DFT results

crystal & symmetry & theory & result \\
\hline
Sr3CaIr2O9 & P2_1/c, No. 14 & r²SCAN & Sr root mean square displacement (1D RMSD) at 298 K 0.090 Å; Ca root mean square displacement (1D RMSD) at 298 K 0.068 Å; Ir root mean square displacement (1D RMSD) at 298 K 0.055 Å; O root mean square displacement (1D RMSD) at 298 K 0.091 Å \\
AgCd2InS4 & I-42m & r2SCAN+rVV10 & Ag root mean square displacement (1D RMSD) at 298 K 0.181 Å; Cd root mean square displacement (1D RMSD) at 298 K 0.141 Å; In root mean square displacement (1D RMSD) at 298 K 0.122 Å; S root mean square displacement (1D RMSD) at 298 K 0.126 Å \\
AgSiBO4 & I-4 & r²SCAN & Ag root mean square displacement (1D RMSD) at 298 K 0.098 Å; Si root mean square displacement (1D RMSD) at 298 K 0.062 Å; B root mean square displacement (1D RMSD) at 298 K 0.071 Å; O root mean square displacement (1D RMSD) at 298 K 0.085 Å \\
BeAlSiO4(OH) & P2_1/c, No. 14 & r²SCAN & Be root mean square displacement (1D RMSD) at 298 K 0.070 Å; Al root mean square displacement (1D RMSD) at 298 K 0.059 Å; H root mean square displacement (1D RMSD) at 298 K 0.157 Å; Si root mean square displacement (1D RMSD) at 298 K 0.052 Å; O root mean square displacement (1D RMSD) at 298 K 0.068 Å \\
Ag2MnGeS4 & I-4 & r²SCAN & Ag root mean square displacement (1D RMSD) at 298 K 0.183 Å; Mn root mean square displacement (1D RMSD) at 298 K 0.131 Å; Ge root mean square displacement (1D RMSD) at 298 K 0.105 Å; S root mean square displacement (1D RMSD) at 298 K 0.127 Å \\
La2ScTiO6 & P2_1/c, No. 14 & r2SCAN+U & La root mean square displacement (1D RMSD) at 298 K 0.077 Å; Sc root mean square displacement (1D RMSD) at 298 K 0.064 Å; Ti root mean square displacement (1D RMSD) at 298 K 0.062 Å; O root mean square displacement (1D RMSD) at 298 K 0.087 Å \\
CsNaPH & P3m1, No. 156 & r2SCAN+rVV10 & Cs root mean square displacement (1D RMSD) at 298 K 0.162 Å; Na root mean square displacement (1D RMSD) at 298 K 0.166 Å; P root mean square displacement (1D RMSD) at 298 K 0.147 Å; H root mean square displacement (1D RMSD) at 298 K 0.244 Å \\
HfNH & F-43m, No. 216 & r²SCAN & Hf root mean square displacement (1D RMSD) at 298 K 0.058 Å; N root mean square displacement (1D RMSD) at 298 K 0.064 Å; H root mean square displacement (1D RMSD) at 298 K 0.126 Å \\
Ba3Ga2Ge4O14 & P321 & r²SCAN & Ba root mean square displacement (1D RMSD) at 298 K 0.083 Å; Ga root mean square displacement (1D RMSD) at 298 K 0.075 Å; Ge root mean square displacement (1D RMSD) at 298 K 0.065 Å; O root mean square displacement (1D RMSD) at 298 K 0.091 Å \\
LaSeCl & Pnma & r2SCAN+rVV10 & La root mean square displacement (1D RMSD) at 298 K 0.087 Å; Se root mean square displacement (1D RMSD) at 298 K 0.090 Å; Cl root mean square displacement (1D RMSD) at 298 K 0.094 Å \\
Sc2SiS & R-3m, No. 166 & r²SCAN & Sc root mean square displacement (1D RMSD) at 298 K 0.080 Å; Si root mean square displacement (1D RMSD) at 298 K 0.079 Å; S root mean square displacement (1D RMSD) at 298 K 0.076 Å \\
CuGaSeS & I212121 & r²SCAN & Cu root mean square displacement (1D RMSD) at 298 K 0.122 Å; Ga root mean square displacement (1D RMSD) at 298 K 0.094 Å; Se root mean square displacement (1D RMSD) at 298 K 0.091 Å; S root mean square displacement (1D RMSD) at 298 K 0.092 Å \\
Ca2AuBi & Fm-3m & r2SCAN+rVV10 & Ca root mean square displacement (1D RMSD) at 298 K 0.117 Å; Au root mean square displacement (1D RMSD) at 298 K 0.198 Å; Bi root mean square displacement (1D RMSD) at 298 K 0.110 Å \\
ErB2C2 & P4/mbm, No. 127 & r²SCAN & Er root mean square displacement (1D RMSD) at 298 K 0.062 Å; B root mean square displacement (1D RMSD) at 298 K 0.065 Å; C root mean square displacement (1D RMSD) at 298 K 0.064 Å \\
SrPuO4 & C2/m, No. 12 & r²SCAN & Sr root mean square displacement (1D RMSD) at 298 K 0.075 Å; Pu root mean square displacement (1D RMSD) at 298 K 0.058 Å; O root mean square displacement (1D RMSD) at 298 K 0.084 Å \\
Ba3Sr3As4P2 & P-62m, No. 189 & r2SCAN+rVV10 & Ba root mean square displacement (1D RMSD) at 298 K 0.100 Å; Sr root mean square displacement (1D RMSD) at 298 K 0.103 Å; As root mean square displacement (1D RMSD) at 298 K 0.107 Å; P root mean square displacement (1D RMSD) at 298 K 0.106 Å \\